Computed values

(11-20)-oriented MgLaNi2As2 surface [No. 164], 8.2-Å-thick slab by DFT (r2SCAN) -> work function 3.77 eV
L12 YPd3 [Pm-3m], (111) surface, 9.4 Å film by DFT (r2SCAN) -> work function 4.03 eV
(11-20)-oriented Sr2CuSi surface [No. 160], 8.3-Å-thick slab by hybrid DFT (HSE06) -> work function 2.76 eV
(110)-oriented Ca2PtAs2 surface [No. 12], 7.9-Å-thick slab by DFT (PBEsol) -> work function 4.09 eV
PrAu2In [Fm-3m], (110) surface, 5.0 Å film by DFT (r2SCAN) -> work function 3.16 eV
(100)-oriented CuInSn surface [No. 129], 9.0-Å-thick slab by DFT (LDA) -> work function 4.49 eV
(100)-oriented Ru2Co2NiSi10 surface [No. 12], 9.1-Å-thick slab by hybrid DFT (HSE06) -> work function 4.34 eV
(010)-oriented RhCoCuAl3 surface [No. 38], 4.1-Å-thick slab by DFT (LDA) -> work function 4.77 eV
(110)-oriented Mg3HfAu4 surface [No. 123], 11.4-Å-thick slab by DFT (PBEsol) -> work function 4.12 eV
(110)-oriented Ta2WMn surface [No. 123], 8.8-Å-thick slab by WC -> work function 4.76 eV
(010)-oriented ZrNb2C3 surface [No. 71], 9.0-Å-thick slab by DFT (PBEsol) -> work function 3.54 eV
Sn6AsTe3S2 [C2/m], (010) surface, 19.1 Å film by hybrid DFT (HSE06) -> work function 4.62 eV
Zr3Ta2C5, thin film exposing the (100) face, slab thickness ca. 14 Å, Miller indices {211} in the underlying cubic lattice, Cr substitution at the outermost Ta positions by hybrid DFT (HSE06) -> work function 5.16 eV
(100)-oriented Pt7ZnSi2 surface [No. 139], 7.9-Å-thick slab by DFT (PBEsol) -> work function 5.18 eV
HfAuN, thin film exposing the (010) face, film thickness ~10 Å, plane indexed on the ordered lattice, Ag replacing the outermost Au atoms by DFT (PBEsol) -> work function 3.68 eV
(110)-oriented Zr8N2O3 surface [No. 12], 5.5-Å-thick slab by DFT (PBEsol) -> work function 3.31 eV
CaRhSi [P4/nmm], (100) surface, 10.2 Å film by DFT (LDA) -> work function 3.63 eV
(11-20)-oriented CaNbB4 surface [No. 191], 4.6-Å-thick slab by DFT (LDA) -> work function 3.59 eV
(110)-oriented Nb2W2Mo surface [No. 42], 6.5-Å-thick slab by HISS -> work function 3.97 eV
(010)-oriented Y3Sc2AlN6 surface [No. 12], 4.9-Å-thick slab by DFT (PBEsol) -> work function 2.89 eV
(110)-oriented HgTl surface [No. 221], 8.0-Å-thick slab by SG4 (remark: doubtful) -> work function 3.75 eV
(100)-oriented Mg4Sn3 surface [No. 71], 8.1-Å-thick slab by DFT (r2SCAN) -> work function 3.59 eV
(100)-oriented Zr2AuAl2 surface [No. 127], 19.7-Å-thick slab by hybrid DFT (HSE06) -> work function 3.79 eV
(001)-oriented FeAl5 surface [No. 51], 6.9-Å-thick slab by DFT (PBEsol) -> work function 4.31 eV
(111)-oriented Ti6In2N surface [No. 225], 14.3-Å-thick slab by DFT (r2SCAN) -> work function 4.54 eV
MgY3N, thin film exposing the (10-10) face, thickness ≈ 8 Å, indexed as {211} in the underlying cubic cell by vdW-DF-cx -> work function 2.02 eV
(10-10)-oriented Mg3Y2Cu surface [No. 194], 15.2-Å-thick slab by r2SCAN+SOC -> work function 3.34 eV
(10-11)-oriented Ti7Co6 surface [No. 166], 4.2-Å-thick slab by DFT (PBEsol) -> work function 3.95 eV
(100)-oriented LiFeN surface [No. 31], 5.7-Å-thick slab by DFT (LDA) -> work function 3.43 eV
Ti2ZrMoSe8, S incorporated on the Se sublattice (S_Se) (next to 1 Mo and 2 Ti) in a sheet, 1/16 substitution by DFT (r2SCAN) -> work function 5.60 eV
Ca3PdCu [P21/m], (010) surface, 4.2 Å film by hybrid DFT (HSE06) -> work function 2.71 eV
(10-11)-oriented Zn2InSb2 surface [No. 164], 13.4-Å-thick slab by TASK -> work function 4.14 eV